First-principles data

C5H9ErN2O8 (space group C2221) was studied in r2SCAN+rVV10, where its average Bader volume per N atom equals 17.3 Å3, its average Bader volume per H atom equals 4.5 Å3, its average Bader volume per Er atom equals 12.1 Å3, its average Bader volume per C atom equals 6.4 Å3 and its average Bader volume per O atom equals 15.1 Å3.
tetragonal Sr$_{2}$Pd$_{3}$InGa$_{4}$ (space group P$\bar{4}$m2) was studied in r²SCAN, where its average Bader volume per Sr atom equals 18.8 Å3, its average Bader volume per Pd atom equals 24.3 Å3, its average Bader volume per In atom equals 23.1 Å3 and its average Bader volume per Ga atom equals 18.8 Å3.
Within r²SCAN, monoclinic KTlBa$_{2}$F$_{8}$ (space group P2/m) is found to have an average Bader volume per K atom of 19.6 Å3, an average Bader volume per Tl atom of 15.1 Å3, an average Bader volume per Ba atom of 24.3 Å3 and an average Bader volume per F atom of 15.9 Å3.
Within r²SCAN, monoclinic Rb$_{5}$Re$_{2}$N$_{6}$ (space group C2/c) is found to have an average Bader volume per Rb atom of 28.1 Å3, an average Bader volume per Re atom of 14.8 Å3 and an average Bader volume per N atom of 21.2 Å3.
Within r²SCAN, tetragonal VCoGa$_{5}$ (space group P4/mmm) is found to have an average Bader volume per V atom of 11.6 Å3, an average Bader volume per Co atom of 13.2 Å3 and an average Bader volume per Ga atom of 15.6 Å3.
Within r2SCAN+U+rVV10, monoclinic Ni$_{2}$(TeO$_{3}$)Cl$_{2}$ (space group P2$_{1}$/m) is found to have an average Bader volume per Ni atom of 9.4 Å3, an average Bader volume per Te atom of 19.5 Å3, an average Bader volume per Cl atom of 26.5 Å3 and an average Bader volume per O atom of 12.5 Å3.
Within r2SCAN+U+rVV10, monoclinic Ba$_{2}$CuCl$_{6}$ (space group P2$_{1}$/c) is found to have an average Bader volume per Ba atom of 25.6 Å3, an average Bader volume per Cu atom of 10.9 Å3 and an average Bader volume per Cl atom of 30.3 Å3.
RbMgCdF6 (space group C2/m) was studied in r²SCAN, where its average Bader volume per Rb atom equals 26.2 Å3, its average Bader volume per Mg atom equals 4.5 Å3, its average Bader volume per Cd atom equals 14.1 Å3 and its average Bader volume per F atom equals 15.1 Å3.